At the r2SCAN level, Ge on Si's site in NiSi [Pnma] (remark: not checked against measurements) shows a solution energy of Ge relative to bulk Ge and bulk Si of 0.52 eV.
According to PBEsol on r²SCAN geometries, the Ni_Al defect in tetragonal TiAlN2 [I4_1/amd] (chemically ordered alloy) (remark: not checked against measurements) has a solution energy of Ni relative to bulk Ni and bulk Al of 3.16 eV.
According to r2SCAN, He bound to the Cu vacancy in tetragonal CuAl2 [I4/mcm] (He next to 10 Al and 3 Cu, one Al atom moved from its own site to a site of Cu, including the vacancy's formation, He taken from He gas, removed Cu referred to the pure element) (remark: not checked against measurements) has a dissolution energy neglecting zero-point vibrations of 2.83 eV and a solution energy E_sol including zero-point energy of 2.90 eV.
According to PBEsol on r²SCAN geometries, the Ge_Ti defect in orthorhombic TiSi2 [Fddd] (chemical-potential range limited by precipitation of the pure elements or by vacancies forming spontaneously, without other compounds as competing phases) (remark: not checked against measurements) has a solution energy of Ge under Ti-rich conditions, relative to bulk Ge of 4.55 eV and a solution energy of Ge under Si-rich conditions, relative to bulk Ge of 2.54 eV.
According to rev-vdW-DF2 on r²SCAN+rVV10 geometries, one triplet O2 molecule in borophosphosilicate glass with three B and two P to 14 Si (modelled as Si28B6P4O75) (at one cell's lowest site, centred 2.84 Å from the nearest atom of the undisturbed glass, closest contact O to O 2.87 Å) (remark: not checked against measurements; the glass is a bond-switching model; the search can miss sites where the gas takes an electron or reacts) has a solution energy E_sol (gas-phase reference, negative = bound) of -0.20 eV.
At the r²SCAN on r²SCAN+rVV10 geometries level, one Kr atom in low-density amorphous SiO2 (most favorable site in one cell, center to nearest glass atom 3.35 Å before insertion, shortest contact after insertion 3.38 Å for Kr–O) (remark: not checked against measurements; the glass is a bond-switching model) shows a solution energy E_sol (gas-phase reference, negative = bound) of -0.08 eV.
According to PBE0-D3(BJ) on r²SCAN+rVV10 geometries, one Kr atom in a-Al2O3 (most favorable site in one cell, center to nearest glass atom 2.33 Å before insertion, shortest contact after insertion 2.75 Å for Kr–Al) (remark: not checked against measurements; a learned potential made the glass) has a solution energy E_sol (gas-phase reference, negative = bound) of 1.16 eV.
According to r²SCAN+rVV10 on r²SCAN geometries, an Ga atom inserted into amorphous Al2O3 (net charge +2, Fermi energy at midgap, cell average over ground-state sites) (remark: not checked against measurements; a learned potential made the glass) has an E_sol (ref. bulk Ga) of 1.43 eV and an E_sol (ref. free Ga atom) of -1.60 eV.
At the PBE0-D3(BJ) on r²SCAN+rVV10 geometries level, one HCl molecule in Si46N32C26H28 model of a-SiCN:H at 21 at% H (deepest energy well in a single cell, centered 2.33 Å from the closest atom of the undisturbed matrix, with a closest H–H contact of 1.31 Å) (remark: not checked against measurements; the glass is a bond-switching model; for the intact gas, which may also react with the glass) shows a solution energy E_sol (gas-phase reference, negative = bound) of -0.31 eV.
At the r²SCAN+rVV10 on rescaled r²SCAN geometries level, interstitial Ar in RuAl [Pm-3m] (most stable site, Ar next to 4 Al and 4 Ru, Ar taken from Ar gas) (remark: not checked against measurements; the small cell strains the interstitial, raising its energy) shows a dissolution energy neglecting zero-point vibrations of 11.56 eV and a heat of solution with the ZPE correction calculated in r2SCAN of 11.62 eV.
According to RPBE on r²SCAN geometries, Co on C's site in NbC [Fm-3m] (remark: not checked against measurements; the ideal crystal is unstable in this method) has a solution energy of Co relative to bulk Co and diamond of 2.51 eV.
According to rev-vdW-DF2 on r²SCAN+rVV10 geometries, one Ar atom in hydrogenated amorphous silicon carbonitride (SiCN:H) with 39% H (modelled as Si36N22C28H54) (at one cell's lowest site, centred 2.74 Å from the nearest atom of the undisturbed glass, closest contact Ar to H 2.75 Å) (remark: not checked against measurements; the glass is a bond-switching model) has a solution energy E_sol (gas-phase reference, negative = bound) of -0.21 eV.
At the optB86b-vdW on r²SCAN geometries level, the Co_N defect in tetragonal Mo2N [I4_1/amd] (remark: not checked against measurements; the host's order may not be its lowest; the perfect host can distort, which makes this less sure) shows a solution energy of Co relative to bulk Co and N2 of 4.05 eV.
According to r2SCAN, an In atom inserted into amorphous Ta4N5 (atom relaxed after insertion at the largest voids, unweighted mean over sites) (remark: not checked against measurements; a learned potential made the glass; the glass settled further at some sites) has an E_sol (ref. bulk In) of 1.77 eV.
According to r²SCAN+rVV10 on r²SCAN geometries, an Al atom inserted into amorphous MgSiO3 (net charge +3, Fermi energy at midgap, cell average over ground-state sites) (remark: not checked against measurements; a learned potential made the glass) has an E_sol (ref. bulk Al) of -2.60 eV and an E_sol (ref. free Al atom) of -6.34 eV.
At the PBEsol on r²SCAN geometries level, an Mo atom inserted into amorphous GeO2 (net charge +3, Fermi energy at midgap, cell average over ground-state sites) (remark: not checked against measurements; a learned potential made the glass) shows an E_sol (ref. bulk Mo) of 0.10 eV and an E_sol (ref. free Mo atom) of -7.02 eV.
According to r²SCAN+rVV10 on rescaled r²SCAN geometries, one bromine atom captured by a single vacancy in cubic W [Im-3m] (vacancy creation plus Br insertion beside 14 W, HBr dissociating to supply Br and give off H2) (remark: not checked against measurements) has a dissolution energy neglecting zero-point vibrations of 5.30 eV and a heat of solution with the ZPE correction calculated in r2SCAN of 5.28 eV.
According to HSE06 on r²SCAN geometries, an extra Mg atom in organosilicate glass (SiCOH) with CH2 as a quarter of its bridges (charge +1, Fermi level at mid-gap, mean over cells' lowest sites) (remark: not checked against measurements; the glass is a bond-switching model) has an E_sol (ref. free Mg atom) of -0.35 eV.
At the DD-PBE0 on r²SCAN geometries level, an Rh atom inserted into amorphous Si3N4 (net charge -1, Fermi energy at midgap, cell average over ground-state sites) (remark: not checked against measurements; a learned potential made the glass; the guest binds to a flaw of the glass in some cells) shows an E_sol (ref. free Rh atom) of -3.23 eV.
According to r2SCAN, the Si_Al defect in tetragonal TiAl3 [I4/mmm] (energetically preferred site among the inequivalent ones) (remark: not checked against measurements) has a solution energy of Si relative to bulk Si and bulk Al of -0.15 eV.
At the r²SCAN+rVV10 on rescaled r²SCAN geometries level, P bound to the Al vacancy in cubic NiAl [Pm-3m] (P adjacent to 8 Ni and 6 Al, including the cost of creating the vacancy, PH3 as P source with H2 as by-product, elemental reservoir for the removed Al) (remark: not checked against measurements) shows a dissolution energy neglecting zero-point vibrations of 0.98 eV and a heat of solution with the ZPE correction calculated in r2SCAN of 0.78 eV.
At the r2SCAN level, the Na_i defect in cubic TiN [Fm-3m] (remark: not checked against measurements) shows a dissolution energy of Na, referenced to bulk Na of 9.87 eV.
At the r²SCAN+rVV10 level, one Cl2 molecule in Si42C10O64 model of amorphous silicon oxycarbide containing 9 at.% carbon and no hydrogen (most favorable site in one cell, center to nearest glass atom 3.26 Å before insertion, shortest contact after insertion 3.04 Å for Cl–O) (remark: not checked against measurements; the glass is a bond-switching model; for the intact gas, which may also react with the glass) shows a solution energy E_sol (gas-phase reference, negative = bound) of -0.66 eV and a change in zero-point energy on dissolution of 0.02 eV.
According to RPBE on r²SCAN geometries, the Ag_i defect in tetragonal Ti2N [P4_2/mnm] (remark: not checked against measurements) has a dissolution energy of Ag, referenced to bulk Ag of 5.38 eV.
At the DD-PBE0 on r²SCAN geometries level, an interstitial Ga atom in amorphous hydrogenated silicon carbonitride, a-SiCN:H, containing 39 at.% H (net charge +2, Fermi energy at midgap, cell average over ground-state sites) (remark: not checked against measurements; the glass is a bond-switching model; charge or spin leaves the guest in some cells; an electronic state is unsure; this method may prefer other sites) shows an E_sol (ref. free Ga atom) of 1.07 eV.
According to RPBE on r²SCAN geometries, the Mn_Zr defect in cubic ZrN [Fm-3m] (remark: not checked against measurements) has a solution energy of Mn relative to bulk Mn and bulk Zr of 2.90 eV.
According to r2SCAN, H trapped at a vacancy in Re [P63/mmc] (H next to 3 Re, including the vacancy's formation, H taken from H2 gas) (remark: not checked against measurements) has a dissolution energy neglecting zero-point vibrations of 2.91 eV and a solution energy E_sol including zero-point energy of 2.97 eV.
According to PBEsol on r²SCAN geometries, an interstitial Cu atom in amorphous hydrogenated silicon carbonitride, a-SiCN:H, containing 21 at.% H (net charge +1, Fermi energy at midgap, cell average over ground-state sites) (remark: not checked against measurements; the glass is a bond-switching model; the guest binds to a flaw of the glass in some cells; the glass settled further in some cells) has an E_sol (ref. bulk Cu) of 1.02 eV and an E_sol (ref. free Cu atom) of -3.06 eV.
According to RPBE on rescaled r²SCAN geometries, the O_i defect in trigonal Ta2N [P-31m] (minimum-energy configuration, O uptake from O2 gas) (remark: not checked against measurements) has a dissolution energy neglecting zero-point vibrations of -1.06 eV and a heat of solution with the ZPE correction calculated in r2SCAN of -1.03 eV.
According to PBEsol on r²SCAN geometries, Al on N's site in MoN [Pnma] (remark: not checked against measurements; the perfect host can distort, which makes this less sure) has a solution energy of Al relative to bulk Al and N2 of 6.10 eV.
According to PBE0-D3(BJ) on r²SCAN+rVV10 geometries, one H2 molecule in amorphous HfO2 (at one cell's lowest site, centred 2.1 Å from the nearest atom of the undisturbed glass, closest contact H to O 1.97 Å) (remark: not checked against measurements; a learned potential made the glass; for the intact gas, which may also react with the glass) has a solution energy E_sol (gas-phase reference, negative = bound) of 0.30 eV.
According to RPBE on r²SCAN geometries, the Ge_Ta defect in cubic TaC [Fm-3m] (chemical-potential range limited by precipitation of the pure elements or by vacancies forming spontaneously, without other compounds as competing phases) (remark: not checked against measurements) has a solution energy of Ge under Ta-rich conditions, relative to bulk Ge of 3.60 eV and a solution energy of Ge under C-rich conditions, relative to bulk Ge of 3.18 eV.